Formula  Symmetry  System  Theory  Remark  Result
AgC4N3  Ima2  Rh substituting for Ag, 16.7% Rh  DD-RSH-CAM  -  calculated largest eigenvalue gap in the neighborhood of the Fermi level 4.751 eV; calculated energy of the lowest unoccupied state relative to the highest occupied state 4.751 eV; M_tot per cell 2 μB; maximum local spin moment 1.595 μB
Sc-Ru-Cu compound Sc4RuCu  P4/mmm  -  LDA  -  mean density of states in a window of roughly ±0.4 eV centred on E_F 1.111 states/eV per atom
layered perovskite Sr2RuO4  I4/mmm  H_O (next to 1 Ru), site fraction 1/20  PBEsol  doubtful: the average over energy may be far from the value at the Fermi level itself, and can even change the other way  mean density of states in a window of roughly ±0.4 eV centred on E_F 0.461 states/eV per atom
Hf-Pd-Cu-Zn compound Hf3PdCu2Zn3  P-62m  -  PBEsol+DMFT  -  largest screened d-shell local moment in the paramagnetic phase 0.006 μB; largest instantaneous d-shell magnetic moment 0.700 μB; quasiparticle mass enhancement 1/Z 1.001
Rh-Cu compound RhCu2  P-3m1  -  r2SCAN  -  E_f 0.0 eV per atom
Au  R-3m  -  HSE06  -  mean density of states in a window of roughly ±0.2 eV centred on E_F 0.252 states/eV per atom; average v_F 14.93 10⁵ m/s
HfZr2SSe5  P3m1  Br_Se (site 3 of 5), site fraction 1/20  rev-vdW-DF2  -  substitution energy -0.3 eV
ordered W0.75Mo0.25C  Imm2  -  WC  doubtful: it includes the strain energy of another functional's geometry  E_f -0.3 eV per atom
Sc-Zr-Ga compound Sc3ZrGa12  P4/mmm  -  HSE06  -  mean density of states in a window of roughly ±0.4 eV centred on E_F 0.309 states/eV per atom
Ti-Nb-Mn-Ru compound TiNbMnRu  P4mm  (110) face, 15.0 Å slab  HSE06  doubtful: it includes the strain energy of another functional's geometry  specific surface energy 3.1 J m-2
V-Rh-Cu compound V6RhCu  Pm-3  Fe_Rh, site fraction 1/4  r2SCAN  -  mean density of states in a window of roughly ±0.4 eV centred on E_F 0.968 states/eV per atom
SrRu2GeAs  I4mm  -  HSE06  -  mean density of states in a window of roughly ±0.2 eV centred on E_F 0.392 states/eV per atom
V2MoAl  Ama2  -  PET-OMAD-S (machine-learned potential)  -  E_f -0.2 eV per atom
KNa2LaCl6 (potassium sodium lanthanum chloride)  R3  neutral La_Na (site 1 of 2), 30-atom host supercell, chemical potentials taken from the elemental phases  LDA  doubtful: it includes the strain energy of another functional's geometry  energy of formation 1.2 eV
Cs3RbAu2P2 (cesium rubidium gold phosphide)  Pm  neutral V_P (6-fold site), 32-atom host supercell, chemical potentials taken from the elemental phases  PET-OMat-S (machine-learned potential)  -  energy of formation 2.3 eV
La-Ag-Zn-Al compound La4AgZn2Al  R-3m  -  PBEsol  -  E_f -0.3 eV per atom